DFT results

compound	space group	case	functional	ionization potential (IP) [eV]
MgInBr3	Pnma	(001) surface, 22.7 Å film	DFT (LDA)	6.08